Computed values

* Al<sub>2</sub>PSb (Cm): GW (G0W0@HSE06) calculated band gap 1.71 eV
* Mg5SSe4 (I4/mmm), +1.5% biaxial strain in the (001) plane: CAM-B3LYP (remark: doubtful: the k-mesh, or the interpolation on it, may be too coarse) calculated band gap 6.00 eV
* LaNiRuSn<sub>2</sub> (I-4m2): r2SCAN+rVV10 calculated band gap 0.00 eV
* PtS (platinum(II) sulfide) (P4<sub>2</sub>/mmc), ε_[100] = -1.5%, uniaxial: BEEF-vdW calculated band gap 0.24 eV; vs lab value: unstrained PtS (P42/mmc): band gap 0.64 eV (thermal gap)
* BaAu2SiTe3Se (P1), +1.6% uniaxial strain along [100], other dimensions held: MVS calculated band gap 1.06 eV
* InGa<sub>2</sub>Al<sub>2</sub>P<sub>5</sub> (Imm2), at the lattice parameters of InGa<sub>2</sub>Al<sub>2</sub>As<sub>5</sub>: MS-PBEl calculated band gap 1.54 eV
* Ba<sub>2</sub>Au<sub>2</sub>SnAs (P-6m2): r2SCAN meta-GGA calculated band gap 0.00 eV
* MoW2N6 (C222), at 1 GPa: HSE03+SOC calculated band gap 1.21 eV